Compound, Symmetry, Case, Functional, Result
Ba₂TiNbS₆ (10-10), #164, film thickness 5.8 Å, DFT (PBEsol), average distance from each atom to its closest neighbor 2.567 Å; slab thickness between the outermost nuclei 3.922 Å; shortest interatomic distance d_min 2.406 Å
GeC₃O₈, #5, "Sb_C (site 2 of 2), substituted fraction x = 1/6", B3LYP, computed widest DOS gap near the Fermi level EF 2.557 eV; computed HOMO-LUMO gap 1.954 eV; total spin moment ms of the cell 1 μ_B; maximum local spin moment 0.240 μ_B
NiAl2, Immm, "(001) surface, 4.0 Å film", DFT (PBE), surface energy 1.52 J m⁻²
ZrTa₄C₅, #166, -, DFT (PBEsol), density of states within about 0.4 eV of the Fermi energy 0.292 states/eV per atom